Computed values

wurtzite AlN (space group P63mc), C on N's site next to Zr on Al's site, charge -1, spin 1/2, about Cs symmetry, nucleus: Zr with 4 N at 2.09 to 2.78 Å and 1 C at 2.14 Å, part of the defect and with the most spin | r2SCAN on HSE06 geometries | Voronoi atomic spin population ρ: 0.454 electrons
InGaZnO4 (space group P2/m), N on O's site next to a vacancy of Zn, with its cations ordered, on the O site with 2 Ga + 2 Zn neighbours at a mean 1.99 Å, net spin 2 μB at charge +1 and 1 μB at charge 0 | DD-r2SCAN + one-dimensional multiphonon theory with HSE06 coupling (remark: one charge is never the lowest (negative U); from an extrapolated curve; such values missed their lab check badly, and real capture can be far faster) | hole trapping cross-section at 300 K, direct multiphonon mechanism, trap charge 0 before capture: 8.4e-22 cm²